{"compound": "Ti6Rh7Ga16", "space_group": "Fm-3m", "method": "r²SCAN", "density [g/cm³]": 8.02, "energy above competing phases [meV/atom]": 65, "cohesive energy [eV/atom]": 4.44, "states at Fermi level [per eV per atom]": 0.48}
{"compound": "ZrTa2Se6", "space_group": "P-31m", "method": "r2SCAN+D4", "density [g/cm³]": 7.27, "energy above competing phases [meV/atom]": 47, "states at Fermi level [per eV per atom]": 0.45}
{"compound": "Hg2TeI3", "space_group": "P21/c", "method": "r2SCAN+D4", "density [g/cm³]": 6.67, "energy above competing phases [meV/atom]": -5}
{"compound": "Ba12PtAu6", "space_group": "R-3", "method": "r²SCAN", "density [g/cm³]": 6.08, "energy above competing phases [meV/atom]": 21, "cohesive energy [eV/atom]": 3.29, "states at Fermi level [per eV per atom]": 0.78}
{"compound": "Mg2Ni3Si", "space_group": "R-3m", "method": "r²SCAN", "density [g/cm³]": 5.41, "energy above competing phases [meV/atom]": -35, "cohesive energy [eV/atom]": 4.12, "states at Fermi level [per eV per atom]": 0.37}
{"compound": "Hf5Zr20(CN)C24", "space_group": "I4", "system": "no spin", "method": "r²SCAN", "density [g/cm³]": 7.65, "cohesive energy [eV/atom]": 7.64, "states at Fermi level [per eV per atom]": 0.193}
{"compound": "TiPd2Cu", "space_group": "I4/mmm", "method": "r²SCAN", "density [g/cm³]": 9.57, "energy above competing phases [meV/atom]": -30, "cohesive energy [eV/atom]": 4.73, "states at Fermi level [per eV per atom]": 0.46}
{"compound": "HgZnSiS4", "space_group": "I-4", "method": "r²SCAN", "density [g/cm³]": 4.42, "energy above competing phases [meV/atom]": 7, "cohesive energy [eV/atom]": 3.30}
{"compound": "KCuSn3", "space_group": "I4mm", "method": "r²SCAN", "density [g/cm³]": 5.80, "energy above competing phases [meV/atom]": 29, "cohesive energy [eV/atom]": 3.04, "states at Fermi level [per eV per atom]": 0.33}
{"compound": "La2Pt3ZnSi4", "space_group": "P-4m2", "method": "r²SCAN", "density [g/cm³]": 9.44, "energy above competing phases [meV/atom]": -27, "cohesive energy [eV/atom]": 5.58, "states at Fermi level [per eV per atom]": 0.34}
{"compound": "Ba2ZnO3", "space_group": "C2/c", "method": "r²SCAN", "density [g/cm³]": 6.16, "energy above competing phases [meV/atom]": -28, "cohesive energy [eV/atom]": 4.78}
{"compound": "3R-calcium disilicide", "space_group": "R-3m", "method": "r²SCAN", "density [g/cm³]": 2.38, "energy above competing phases [meV/atom]": -15, "cohesive energy [eV/atom]": 4.24, "states at Fermi level [per eV per atom]": 0.22, "measured": "CaSi2 (C12, R-3m): density = 2.5 g/cm³"}